Simulation summary

formula; space group; case; functional; remark; result
GaB2As3; Imm2; (100) surface, 7.2 Å film; PBE+D3; -; theoretical VBM–CBM gap 0.45 eV
GeSb2SeTe3; R3m; 2D form, thickness 1 layer; DFT-LDA; -; theoretical VBM–CBM gap 0.17 eV
Co2Ti3Si3; Cmcm; -; SevenNet-l3i5 (machine-learned potential); -; bulk elastic modulus 169 GPa
WHfCN(11-20) surface; P3m1; film thickness 7.4 Å; DFT-LDA; doubtful: it includes the strain energy of another functional's geometry; surface energy per unit area 3.38 J/m2
Hf3WO8; P1; -; revTPSS; doubtful; density of electronic states g(E) within roughly 0.4 eV on either side of the Fermi level 0.406 states/eV per atom
Ga6Te3SeS2; -; neutral Te-on-S antisite defect (Te_S) in a sheet, 36-atom simulation cell, with respect to the elemental phases; PW91; doubtful: it includes the strain energy of another functional's geometry; E_f 0.56 eV
TiSTe; P3m1; 2D form, thickness 1 layer; r2SCAN meta-GGA; -; electron work function 5.08 eV
LaGe2NbO8; I-4m2; -; WC; doubtful; hole effective mass (harmonic mean over directions) 0.844 mₑ
AlIn2As3(100) surface; I-4m2; film thickness 6.3 Å; SevenNet-l3i5 (machine-learned potential); -; surface energy per unit area 0.51 J/m2
SnMg4SiO8; F-43m; -; MACE-MPA-0 (machine-learned potential); -; bulk elastic modulus 158 GPa
TaLuO4(001) surface; P2/c; film thickness 5.2 Å; DFT (PBE); -; E_vac − E_VBM 6.76 eV
fluorite-type Sn2Pt(111) surface; Fm-3m; film thickness 14.9 Å; DFT (PBEsol); -; density of electronic states g(E) within roughly 0.2 eV on either side of the Fermi level 0.458 states/eV per atom